{"compound": "AsLa2P4Sc3", "space_group": "Imm2, no. 44", "system": "biaxial ε∥ = +1.6%, (010) plane", "method": "CHGNet 0.3.0 (machine-learned potential)", "energy relative to the unstrained structure [meV per atom]": 5.264, "average in-plane normal stress (+ tensile, − compressive) [GPa]": 2.078}
{"compound": "C2NbW2Zr", "space_group": "Pm, no. 6", "method": "LDA", "density of electronic states g(E) within roughly 0.2 eV on either side of the Fermi level [states/eV per atom]": 0.398}
{"compound": "wurtzite cadmium(II) selenide", "method": "PBEsol", "remark": "without LO-TO splitting", "highest phonon wavenumber at q = 0 (without LO–TO splitting) [1/cm]": 184}
{"compound": "Sn2CN4", "space_group": "Aea2", "system": "-1.2% uniaxial strain along [001]", "method": "PBEsol", "remark": "without LO-TO splitting", "highest phonon wavenumber at q = 0 (without LO–TO splitting) [1/cm]": 2156}
{"compound": "CuPtSc", "space_group": "Cmcm, no. 63", "method": "LDA", "remark": "doubtful: it includes the strain energy of another functional's geometry", "E_form [eV atom⁻¹]": -0.79}
{"compound": "BiCo4In4Sb3", "space_group": "P-43m, no. 215", "method": "MACE-MPA-0 (machine-learned potential)", "GH [GPa]": 35.30, "Young's modulus E in the Hill approximation [GPa]": 90.99, "single-crystal elastic constant C11 [GPa]": 134.2, "single-crystal elastic constant C12 [GPa]": 40.55, "single-crystal elastic constant C44 [GPa]": 29.19, "ν (Hill average)": 0.289}
{"compound": "Ag3Mg3Pd2", "space_group": "P-62m, no. 189", "method": "OFR2", "remark": "doubtful: it includes the strain energy of another functional's geometry", "E_form [eV atom⁻¹]": -0.34}
{"compound": "KNa2O4Sb", "space_group": "I-42m, no. 121", "method": "PBEsol", "lowest ω_opt(Γ) (< 0 if imaginary) [1/cm]": 103.3, "mean high-frequency relative permittivity": 2.881, "mean κ_lat (T = 300 K) [W/(m·K)]": 2.146, "basal-plane (⊥ c) lattice thermal conductivity at T = 300 K [W/(m·K)]": 2.480, "lattice thermal conductivity in the c direction at 300 K [W/(m·K)]": 1.478, "directionally averaged lattice thermal conductivity at 300 K without isotope scattering [W/(m·K)]": 2.147}